DFT results

Task: estimate the RPBE//rev-vdW-DF2 result for atomic N adsorbed on Ir(111) precovered with 2.9 PF3 per nm² (1.03 nm² cell) (remark: the same calculation in rev-vdW-DF2 missed its lab check on clean surfaces).
Answer: reaction energy of formation from gaseous NH3 and gaseous H2 0.94 eV and coverage-induced change in adsorption energy from the clean surface (positive if weaker) 0.04 eV

Task: estimate the DD-RSH-CAM result for Cd on the Zn site in zinc-blende ZnSe (space group #216).
Answer: r_min(Cd–Se), charge state q = 0 2.57 angstrom and displacement of Cd from the lattice site in charge state 0 0.04 angstrom

Task: estimate the r²SCAN+rVV10 result for the band of the O-H stretch of weakly hydrogen-bonded OH bonded to Si (the lower in wavenumber of 2 such; one mode per cell) at the reacting site before the step Mg-O-H* + Hf(NMe2)4 → Mg-O-Hf(NMe2)3* + HNMe2 (earlier: MgCp2 binds at O-H and loses Cp as CpH, then H2O replaces the grafted group's Cp with OH, releasing CpH) on (101) surface of α-cristobalite SiO2 with 4.9 Q³ silanols/nm² (1.6 nm² cell) (remark: such values missed their lab check in r2SCAN+rVV10; other bonds also changed, which the equation doesn't show; rough for a hydrogen-bonded group).
Answer: Morse-corrected vibrational frequency 3433 cm^-1

Task: estimate the HSE06 ΔSCF result for a C atom (bonded to 1 C at 1.37 Å and 2 Si at 1.78 Å; bonded to the added C; 5.9 Å into the 4H-SiC from the interface at the Si face (0001) of 4H-SiC) at interstitial C (charge 0; spin moment 2 μB; 6.8 Å into the 4H-SiC from the interface at the Si face (0001) of 4H-SiC) in a stack of SiO2/4H-SiC structure with polar interfaces (remark: atoms' shifts narrowly missed their lab check; one small model of the interface; the mean of any spin-split line).
Answer: C 1s binding energy shift with respect to the same atom without the defect -0.33 eV

Task: estimate the r²SCAN+rVV10//rev-vdW-DF2 result for the reaction 4 TiCpCl3(g) + 2 SiH4(g) → TiSi2(s) + 3 TiCl4(g) + 26/3 C2H2(g) + 8/3 CH4(g) (remark: this method missed its lab check, putting depositions too far uphill).
Answer: reaction energy (electronic) 19.10 eV, thermodynamic driving force as ΔG of reaction at 200 °C, each gas at 1 bar 12.25 eV, thermodynamic driving force as ΔG of reaction at 300 °C, each gas at 1 bar 10.91 eV and thermodynamic driving force as ΔG of reaction at 400 °C, each gas at 1 bar 9.57 eV

Task: estimate the HSE06 result for a defect pair of a Zn vacancy and Ga on the Zn site in wurtzite ZnO (in its lowest form at each charge) (remark: not checked against measurements).
Answer: lowest diagonal component of the elastic dipole tensor in its principal axes, for charge state -1 and a Fermi level at the valence band edge (positive if it swells the crystal) -0.1 eV, intermediate principal value of the force dipole tensor (elastic dipole, positive for dilation of the crystal) in the -1 charge state, EF at the valence band top 0.7 eV and maximum eigenvalue of the elastic dipole tensor Pij for q = -1 and EF = E_VBM (positive = expansive) 0.9 eV

Q: What does HSE06 on r²SCAN geometries give for an In atom (bonded to 5 O; to 6 O without the defect; 1.93 Å from the defect) at an O vacancy (charge 0; the missing O was bonded to 1 In, 1 Ga and 1 Zn; nearest metals Ga at 1.6 Å, Zn at 1.6 Å, In at 1.9 Å, Ga at 3.5 Å and Ga at 3.6 Å) in a-InGaZnO4 (cooling rate 3 K/ps) (remark: such values missed their lab check, which had only other elements; a learned potential made the glass)?
A: The ¹¹⁵In quadrupolar coupling constant C_Q is -101 MHz.

Q: What does LC-ωPBE-D3(BJ)/SMD//B3LYP-D4 give for the aqueous cleavage of the Si-O bond of Si(NH2)(OH)2-OSiH3 (a cluster model of silicon oxynitride) by HF with HCl (3 further explicit waters, etchant at 1 mol/L, its parts already together, associative path) (remark: this method missed its lab check)?
A: The reactant-complex free energy at 25 °C, referenced to the free reactants is -25.9 kJ mol⁻¹, the G_rel of the 1st TS (forming Si–F bond, 25 °C, zero at separated reactants) is -11.3 kJ mol⁻¹, the ΔG(INT1, adduct) at 25 °C relative to separated reactants is -48.0 kJ mol⁻¹, the TS2 free energy referenced to the free reactants (H-transfer step, T = 25 °C) is -25.3 kJ mol⁻¹, the G_rel of intermediate 2 (adduct, 25 °C, reference: reactants at infinite separation) is -24.6 kJ mol⁻¹ and the free energy of the third transition state (Si-O bond breaking) with respect to the isolated reactants at 25 °C is -5.2 kJ mol⁻¹.

Task: estimate the HISS result for a Ga dangling bond (backed by three N) near the interface of Al2O3 on Al0.25Ga0.75N(0001) (0.9 Å into the Al0.25Ga0.75N from interface 1, the Ga face, (0001), of Al0.25Ga0.75N against Al2O3, total charge 0, reaction: among the atoms of Ga-F + H2O, a step that breaks Ga-F, O-Al, Al-F and O-H and forms O-H, Al-O and Al-F) (remark: one path at one site in one model; the reactants have a lower arrangement; not checked against measurements).
Answer: reaction energy (negative = exothermic) -0.31 eV

Task: estimate the r²SCAN result for a defect pair of Y on the Al site and Si on the Al site in α-Al2O3 (space group #167) (in its lowest form at each charge) (remark: not checked against measurements).
Answer: lowest diagonal component of the elastic dipole tensor in its principal axes, for charge state -1 and a Fermi level at the valence band edge (positive if it swells the crystal) 28.9 eV, intermediate principal value of the force dipole tensor (elastic dipole, positive for dilation of the crystal) in the -1 charge state, EF at the valence band top 43.0 eV and maximum eigenvalue of the elastic dipole tensor Pij for q = -1 and EF = E_VBM (positive = expansive) 43.0 eV

Q: What does PBEsol on HSE06 geometries give for Os on the Zr site in m-ZrO2 (charge +3, spin 1/2, about C1 symmetry, nucleus: O with 1 Os at 1.96 Å and 2 Zr at 2.16 to 2.17 Å, 1.96 Å from the atom with the most spin)?
A: The a_iso(¹⁷O) is -0.98 MHz, the A_dip(¹⁷O) (A∥ = A_iso + 2A_dip) is -4.94 MHz, the ¹⁷O quadrupolar coupling constant CQ is -5.96 MHz and the spin density integrated over the atom's Voronoi cell is 0.027 electrons.

Q: What does PBEsol on HSE06 geometries give for a defect pair of Zr on the Hf site and Sc on the Hf site in baddeleyite-type HfO2 (charge 0, spin 1/2, about C1 symmetry, nucleus: Hf with 7 O at 2.04 to 2.23 Å, 2.23 Å from the atom with the most spin)?
A: The spin density integrated over the atom's Voronoi cell is -0.009 electrons.

Q: What does r²SCAN-D4//ωB97X-D3(BJ) give for the gas-phase dissociative electron attachment e⁻ + TiEt4 → TiEt3 + C2H5⁻ (remark: not checked against measurements)?
A: The thermochemical threshold at 0 K is 2.92 eV.

Task: estimate the HSE06 result for Zn on the Cu site in cuprite (Cu2O) (net spin 0 μB at charge +1 and 1 μB at charge 0).
Answer: transition level ε(+/0) measured from the VBM 1.34 eV and donor ionization energy (+/0) 0.69 eV

Task: estimate the B2GP-PLYP-D3(BJ)//ωB97X-D3(BJ) result for the gas-phase dissociation Te(NH2)(NHtBu) → Te(NH2) + NHtBu (remark: not checked against measurements).
Answer: energy required to break the bond at T = 0 K 2.15 eV

Q: What does r²SCAN with a full core hole give for an O atom (neighbours Ga at 1.79 Å (which has 4 O), Ga at 1.88 Å (5 O), Ga at 1.99 Å (5 O); 1.44 Å from the defect) at an O vacancy (charge +2; the missing O was bonded to 3 Ga; nearest metals Ga at 1.6 Å, Ga at 2.1 Å, Ga at 2.2 Å, Ga at 3.1 Å and Ga at 3.3 Å) in amorphous Ga2O3 (remark: such values missed their lab check; a learned potential made the glass; includes a lasting rearrangement of the glass)?
A: The E_onset(with defect) − E_onset(without defect) for the same atom's O K-edge absorption is 0.72 eV and the shift of the intensity-weighted mean energy of the O K-edge absorption vs. the same atom with the defect absent is -0.32 eV.